Computed values

Within r2SCAN+SOC, the HfPt7(1 0 0) surface in I4/mmm (thickness t = 5.9 Å) is found to have a DOS within ~0.2 eV of E_F of 1.015 states/eV per atom.
Within r2SCAN+rVV10, the (10-11) surface of PtNi2Sn4 in R-3m (10.7 Å film) is found to have a DOS within ~0.2 eV of E_F of 0.483 states/eV per atom.
Within DFT-HSE06, MnFe2Ni3 in Amm2 is found to have a DOS within ~0.2 eV of E_F of 0.302 states/eV per atom, a spin polarization near E_F of -23.70 % and a maximum local spin moment of 3.699 Bohr magnetons.
Within DFT-PBEsol, the zircon-type LuCrO4(1 1 0) surface (thickness t = 9.9 Å) is found to have a DOS within ~0.2 eV of E_F of 0.569 states/eV per atom, a spin polarization near E_F of 99.41 % and a maximum local spin moment of 1.043 Bohr magnetons.
Within DFT-r2SCAN, Ti4Fe in I4/m is found to have a DOS within ~0.2 eV of E_F of 1.212 states/eV per atom.
The (001) surface of Au6Cu5In in P2/m (19.9 Å film) was studied in DFT-r2SCAN, where its DOS within ~0.2 eV of E_F equals 0.294 states/eV per atom.
the YNb2B6(10-10) surface in P6/mmm (thickness t = 9.4 Å) was studied in DFT-r2SCAN, where its DOS within ~0.2 eV of E_F equals 0.336 states/eV per atom.
Within HSEsol, Ag3Cu in P-6m2 is found to have a DOS within ~0.2 eV of E_F of 0.244 states/eV per atom and an average electron speed at the Fermi level of 14.61 10⁵ m/s.
A sheet of NbMoSe3Te in Pmn21 (number of layers: 1) was studied in MS-PBEl, where its DOS within ~0.2 eV of E_F equals 0.809 states/eV per atom.
Within DFT-PBEsol, the Ta2MoN3(10-11) surface in P-62m (thickness t = 9.7 Å) is found to have a DOS within ~0.2 eV of E_F of 0.360 states/eV per atom.
Within HISS, a (010) film of HfAuN (ca. 10 Å thick, in the ordered crystal's own setting) is found to have a DOS within ~0.2 eV of E_F of 0.261 states/eV per atom.
The (110) surface of LaYGa2 in P4/mmm (5.1 Å film) was studied in DFT-r2SCAN, where its DOS within ~0.2 eV of E_F equals 0.781 states/eV per atom.
the In2PSb(10-10) surface in P-3m1 (thickness t = 6.9 Å) was studied in DFT-PBEsol (remark: doubtful), where its DOS within ~0.2 eV of E_F equals 0.329 states/eV per atom.
TiPdZnAl in F-43m was studied in DFT-r2SCAN, where its DOS within ~0.2 eV of E_F equals 0.468 states/eV per atom and its average electron speed at the Fermi level equals 4.325 10⁵ m/s.
Within DFT-HSE06, a (001) film of TiPtAu (about 8 Å thick (on the ordered crystal's own axes), with Zn for the outermost Au) is found to have a DOS within ~0.2 eV of E_F of 0.408 states/eV per atom.
Within r2SCAN+D3(BJ)-ATM+SOC, zirconium ditelluride in R-3m is found to have a DOS within ~0.2 eV of E_F of 0.240 states/eV per atom and an average electron speed at the Fermi level of 4.434 10⁵ m/s.